Computed values

Q: What does r²SCAN give for the bound N–vacancy pair, with the vacancy on the Al site, in hexagonal V2AlC (vanadium aluminum carbide) [P6_3/mmc] (N coordination: 2 Al + 2 V)?
A: The QTAIM atomic charge q(N) is -1.94 e and the N Bader volume is 14.4 Å³.

Task: estimate the HSE06 result for an aluminum-on-hafnium substitution paired with a tungsten-on-hafnium substitution in ordered Hf0.5Zr0.5O2 [Pc] (polar orthorhombic phase, Hf and Zr in alternate (001) planes, charge -2, spin 3/2, about C1 symmetry, nucleus: Al with 6 O at 1.87 to 2.12 Å, part of the defect, 3.71 Å from the atom with the most spin) (remark: the isotropic part lacks core polarization).
Answer: ²⁷Al Fermi contact coupling A_iso 1.62 MHz and ²⁷Al dipolar hyperfine coupling b (A_∥ = a_iso + 2b) 0.45 MHz

Task: estimate the r²SCAN result for W on Mo's site in MoP [P-6m2] (remark: not checked against measurements).
Answer: W impurity formation energy, referenced to bulk W and bulk Mo 0.53 eV

Task: estimate the r²SCAN result for thallium-doped 4H-SiC (P6_3mc) containing 3.0×10²¹ cm⁻³ of substitutional Tl_C (6.25% of that sublattice) (ordered array of neutral impurities on hexagonal (h) sites, 4 nearest-neighbor Si, pure host's r2SCAN lattice, local symmetry 3m, spin-orbit coupling neglected) (remark: not checked against measurements; the structure may be peculiar to so small a cell; another form is close in energy, and other methods may prefer it; the conduction band edge is ill-defined).
Answer: change in energy on doping of the fourth-lowest level of the split conduction band edge 0.426 eV and share of the conduction band edge spectral weight carried by its fourth-lowest sublevel 23 %

Task: estimate the HSE06 ΔSCF on r2SCAN+rVV10 geometries result for a surface Al atom (bonded to 3 O, and to Cl of the adsorbate; 0.3 Å above the adsorbate-free surface's top heavy atom; one of 3 alike) beside reacted WCl6 (split into Cl5OW (with O from the slab, on Al) and Cl (on Al)) on bare α-Al2O3(0001) (coverage 0.73 per nm²) (remark: its lab check passed, but had no case like this; its calibration, in a metal, may not carry over; other products may be lower).
Answer: BE(Al 2p3/2) relative to E_vac of the surface prior to adsorption (single-line experimental calibration) 78.56 eV

Task: estimate the HISS result for interstitial H in amorphous In-Mg-Zn oxide (In:Mg:Zn = 3:1:2) (12 sampled sites that can trap electrons, Fermi level at the conduction band minimum) (remark: a learned potential made the glass; not checked against measurements).
Answer: proportion of sites with a stable charge of +1 100 %

Q: What does r²SCAN give for Pd diffusion along the Σ5(210)[001] STGB in fcc Ir (remark: this method missed its lab check)?
A: The [001] diffusion activation energy, migration plus any defect formation is 3.12 eV, the [1-20] diffusion activation energy, migration plus any defect formation is 3.30 eV, the minimum activation energy over directions, referenced to bulk diffusion is -1.05 eV and the activation energy of the triple product sδD_gb minus that of bulk diffusion (easiest direction) is -1.62 eV.

Q: What does RPBE//r2SCAN+rVV10 give for the etch step (*O)HfF3 + H2O(g) → *OH + HfF3(OH)(g) (H2O breaking the last Hf-O back bond; once the site has reacted with 2 HF; Hf in place of the reacting Si atom; the site also has a dative bond to *OH) on α-cristobalite SiO2(101) with 4.9 single silanols per nm² (1.63 nm² cell) (remark: r2SCAN+rVV10 missed its lab check on barriers; a higher saddle may lie on the way; a lower path may exist; the reference surface relaxed to a lower form; the saddle covers only part of the step)?
A: The reaction barrier measured from the adsorbed initial state is 1.11 eV, the E(TS) − E(separated reactants) is 0.88 eV and the overall barrier height (greatest energy of any state above any preceding one, desorption steps included) is 1.11 eV.